{"formula": "Mn3PtNi2Sb3", "sg": "P3m1", "xc": "r2SCAN", "remark": "doubtful: it includes the strain energy of another functional's geometry", "energy of formation [eV/atom]": -0.46}
{"formula": "ScInN2", "sg": "P4/mmm", "xc": "WC", "energy of formation [eV/atom]": -1.09}
{"formula": "ordered EuS₀.₅Te₀.₅", "sg": "No. 166", "xc": "PBEsol", "energy of formation [eV/atom]": -1.95}
{"formula": "MnFePtCo₉", "sg": "No. 156", "xc": "MACE-MPA-0 (machine-learned potential)", "energy of formation [eV/atom]": 0.01}
{"formula": "ordered Cd₀.₅Hg₀.₅S", "sg": "No. 8", "xc": "PBE", "remark": "doubtful: it includes the strain energy of another functional's geometry", "energy of formation [eV/atom]": -0.41}
{"formula": "TmNiGa", "sg": "No. 62", "xc": "PBE", "energy of formation [eV/atom]": -0.66}
{"formula": "CoIr₃Si₄", "sg": "No. 6", "xc": "PET-OMat-S (machine-learned potential)", "energy of formation [eV/atom]": -0.63}
{"formula": "CrSi", "sg": "No. 221", "xc": "SCAN", "remark": "doubtful: it includes the strain energy of another functional's geometry", "energy of formation [eV/atom]": -0.12, "experiment": "CrSi (P213): formation enthalpy = -53.3 kJ/mol (298 K, Knudsen effusion mass spectrometry)"}
{"formula": "Mg2ZrSiO6", "sg": "R3", "xc": "r2SCAN", "energy of formation [eV/atom]": -3.17}
{"formula": "CoNiF₄", "sg": "No. 65", "xc": "PBE", "energy of formation [eV/atom]": -1.74}
{"formula": "MnCoPt", "sg": "P3m1", "xc": "PBEsol", "energy of formation [eV/atom]": 0.03}
{"formula": "ordered InAl₀.₅Ga₀.₅S₃", "sg": "No. 187", "xc": "LDA", "remark": "doubtful: it includes the strain energy of another functional's geometry", "energy of formation [eV/atom]": -0.86}